DFT results

Crystal; Space group; Functional; Density of electronic states g(E) within roughly 0.2 eV on either side of the Fermi level [states/eV per atom]
TiW2NbC2; Pm; TM; 0.365